Calculated properties

| Crystal | Space group | System | Method | Remark | Impurity–vacancy binding energy (positive if attractive) [eV] |
|---|---|---|---|---|---|
| cubic PtAl₂ intermetallic | No. 225 | vacancy-mediated molybdenum diffusion, substitutional on the Al site, paired with V_Al | PBEsol on r2SCAN geometries | not checked against measurements | 0.12 |
| cubic AuAl₂ intermetallic | No. 225 | vacancy-mediated platinum diffusion, initial configuration Pt on Al site plus V(Al), ground-state pair has Pt shifted to the Au site | PBEsol on r2SCAN geometries | not checked against measurements; the host rearranges differently round the pair and the lone vacancy | 0.75 |
| RuSi | Pm-3m | Zn migration by the vacancy mechanism, on Si's site, paired with a vacancy of Si | r2SCAN | not checked against measurements; may not be converged with the cell's size | -0.30 |
| cubic niobium carbide NbC | No. 225 | vacancy-mediated silver diffusion, substitutional on the Nb site, paired with V_Nb | optB86b-vdW on r2SCAN geometries | not checked against measurements; the host rearranges differently round the pair and the lone vacancy | 0.24 |
| hexagonal molybdenum phosphide MoP | No. 187 | vacancy-mediated bismuth diffusion, substitutional on the P site, paired with V_P | optB86b-vdW on r2SCAN geometries | not checked against measurements | 0.17 |
| TaN | P-6m2 | Y migration by the vacancy mechanism, on Ta's site, paired with a vacancy of Ta | RPBE on r2SCAN geometries | not checked against measurements | 0.84 |
| hexagonal titanium silicide Ti₅Si₃ | No. 193 | vacancy-mediated yttrium diffusion, substitutional on the Ti site, paired with V_Ti | RPBE on r2SCAN geometries | not checked against measurements | 0.04 |
| trigonal niobium nitride Nb₂N | No. 162 | vacancy-mediated chromium diffusion, substitutional on the Nb site, paired with V_Nb | optB86b-vdW on r2SCAN geometries | not checked against measurements | 0.29 |
| hexagonal tantalum boride TaB₂ | No. 191 | vacancy-mediated molybdenum diffusion, substitutional on the Ta site, paired with V_Ta | optB86b-vdW on r2SCAN geometries | not checked against measurements | 0.05 |
| tetragonal titanium tantalum nitride TiTaN₂ | No. 141 | vacancy-mediated beryllium diffusion, ordered alloy, substitutional on the N site, paired with a N vacancy | PBEsol on r2SCAN geometries | not checked against measurements | 0.74 |
| TiSi | Pnma | Nb migration by the vacancy mechanism, on Ti's site, paired with a vacancy of Ti, axes b < c < a | optB86b-vdW on r2SCAN geometries | not checked against measurements | 0.10 |
| cubic zirconium carbide ZrC | No. 225 | vacancy-mediated osmium diffusion, substitutional on the Zr site, paired with V_Zr | PBEsol on r2SCAN geometries | not checked against measurements | 2.56 |